Sc-Ni-Au compound Sc2Ni2Au (P4/mbm, #127); r²SCAN; V/N: 16 Å^3/atom
Cs3GeF7 (P4/mbm); r²SCAN shifted to the HSE06 gap; photon energy at which the direct absorption coefficient reaches 1 μm⁻¹: 8.96 eV; theoretical absorption onset energy minus bandgap: 2.03 eV; photon energy at which the direct absorption coefficient reaches 10 μm⁻¹: 9.16 eV; absorption coefficient at 589 nm from direct transitions: 0.00 per μm; η_max of an ideal 0.5 μm thick solar cell (direct transitions only): 0.0 %
Sc-Zn compound Sc2Zn (Pnma, #62); r²SCAN; V/N: 20 Å^3/atom
CsErMnCl6 (P312); r²SCAN+U+rVV10 shifted to the HSE06 gap (remark: 4f levels left out); photon energy at which the direct absorption coefficient reaches 1 μm⁻¹: 5.81 eV; theoretical absorption onset energy minus bandgap: 0.29 eV; photon energy at which the direct absorption coefficient reaches 10 μm⁻¹: 6.82 eV; absorption coefficient at 589 nm from direct transitions: 0.00 per μm; η_max of an ideal 0.5 μm thick solar cell (direct transitions only): 0.0 %